DFT results

r²SCAN run on InAlS2 (Cm, no. 8) finished: transverse wave speed cT in a polycrystalline solid = 2.128 km/s, ΘD (elastic) = 240.2 K
GGA-PBEsol run on In2BiSe (Imma, no. 74) finished: transverse wave speed cT in a polycrystalline solid = 1.460 km/s, ΘD (elastic) = 162.7 K
GGA-PBEsol run on Fe5Co3 (I4/mmm) finished: transverse wave speed cT in a polycrystalline solid = 3.624 km/s, ΘD (elastic) = 540.4 K
r²SCAN run on ZrTaCoSi2 (I-4m2) finished: transverse wave speed cT in a polycrystalline solid = 2.810 km/s, ΘD (elastic) = 373.3 K
GGA-PBEsol run on Cd2SeTe (P-4m2) finished: transverse wave speed cT in a polycrystalline solid = 1.590 km/s, ΘD (elastic) = 169.3 K
GGA-PBEsol run on FeIn5 (I4/mcm) finished: transverse wave speed cT in a polycrystalline solid = 1.709 km/s, ΘD (elastic) = 204.3 K
PET-OMat-S (machine-learned potential) run on Ag2CdSiTe4 (Ama2, no. 40) finished: transverse wave speed cT in a polycrystalline solid = 1.192 km/s, ΘD (elastic) = 125.3 K
GGA-PBEsol run on MoCr2AlC2 (P6_3/mmc, no. 194) finished: transverse wave speed cT in a polycrystalline solid = 4.333 km/s, ΘD (elastic) = 646.3 K
HSEsol run on NbCoNiCu (Pmmm, no. 47) finished: transverse wave speed cT in a polycrystalline solid = 2.181 km/s, ΘD (elastic) = 322.1 K
LDA run on PdNiCuSb (Pmmm) finished: transverse wave speed cT in a polycrystalline solid = 2.128 km/s, ΘD (elastic) = 298.5 K
GGA-PBEsol run on Ba2TiO3H (Immm, no. 71) finished: transverse wave speed cT in a polycrystalline solid = 2.852 km/s, ΘD (elastic) = 385.7 K
HSE run on FrKMnF5 (Pmmm, no. 47) finished: transverse wave speed cT in a polycrystalline solid = 1.430 km/s, ΘD (elastic) = 174.4 K
GGA-PBEsol run on Mg2Sb2O7 (C2/m, no. 12) finished: transverse wave speed cT in a polycrystalline solid = 2.879 km/s, ΘD (elastic) = 400.6 K
GGA-PBEsol run on Pd5Cu3 (I4mm, no. 107) (remark: doubtful) finished: transverse wave speed cT in a polycrystalline solid = 2.332 km/s, ΘD (elastic) = 328.8 K
r²SCAN run on Mn2Fe3Pt2Ni3 (P4/mmm, no. 123) (remark: doubtful) finished: transverse wave speed cT in a polycrystalline solid = 2.616 km/s, ΘD (elastic) = 372.6 K
HSE run on TaRh (P2_1/m, no. 11) finished: transverse wave speed cT in a polycrystalline solid = 2.393 km/s, ΘD (elastic) = 319.6 K
LDA run on TlAuCdS2 (P2/c, no. 13) finished: transverse wave speed cT in a polycrystalline solid = 1.066 km/s, ΘD (elastic) = 125.1 K
HSE run on MnIn (P4/mmm, no. 123) finished: transverse wave speed cT in a polycrystalline solid = 1.956 km/s, ΘD (elastic) = 238.9 K
GGA-PBEsol run on CsPo (Pbam, no. 55) finished: transverse wave speed cT in a polycrystalline solid = 1.141 km/s, ΘD (elastic) = 106.3 K
AM05 run on BaCuSO (Pmmm, no. 47) finished: transverse wave speed cT in a polycrystalline solid = 2.156 km/s, ΘD (elastic) = 266.0 K
Stillinger-Weber (force field) run on CdHgSSe (Ima2) finished: transverse wave speed cT in a polycrystalline solid = 2.053 km/s, ΘD (elastic) = 229.1 K
r²SCAN run on CsV2S2O (P4/mmm, no. 123) finished: transverse wave speed cT in a polycrystalline solid = 3.091 km/s, ΘD (elastic) = 375.6 K
r²SCAN run on VCo7 (P-6m2, no. 187) (remark: doubtful) finished: transverse wave speed cT in a polycrystalline solid = 3.262 km/s, ΘD (elastic) = 490.4 K
GGA-PBEsol run on CaZn2S3 (C2/m, no. 12) finished: transverse wave speed cT in a polycrystalline solid = 2.683 km/s, ΘD (elastic) = 342.4 K
r²SCAN run on Nb3Cu (Cmmm), on the lattice of V3Cu finished: transverse wave speed cT in a polycrystalline solid = 3.424 km/s, ΘD (elastic) = 491.1 K
PET-MAD-S 1.6 (machine-learned potential) run on ScHf3C2Te2 (P-3m1, no. 164), P-3m1 site ordering, fraction of unlike pairs = 17% finished: transverse wave speed cT in a polycrystalline solid = 3.125 km/s, ΘD (elastic) = 394.8 K
PET-OMAD-S (machine-learned potential) run on BeZnGe2N4 (Aem2, no. 39) finished: transverse wave speed cT in a polycrystalline solid = 4.444 km/s, ΘD (elastic) = 675.4 K
r²SCAN run on Pb3ZnSSe3 (Cm, no. 8) finished: transverse wave speed cT in a polycrystalline solid = 1.409 km/s, ΘD (elastic) = 153.1 K
GFN1-xTB (tight binding) run on InB6As7 (R3) finished: transverse wave speed cT in a polycrystalline solid = 3.922 km/s, ΘD (elastic) = 530.6 K
GGA-PBEsol run on Fe9Co2Mn (P4/mmm, no. 123) finished: transverse wave speed cT in a polycrystalline solid = 3.508 km/s, ΘD (elastic) = 526.3 K
GGA-PBEsol run on CrAl3 (I4/mmm, no. 139) finished: transverse wave speed cT in a polycrystalline solid = 4.779 km/s, ΘD (elastic) = 649.3 K
HSE run on CaMg2S3 (C2/m, no. 12) finished: transverse wave speed cT in a polycrystalline solid = 4.215 km/s, ΘD (elastic) = 517.7 K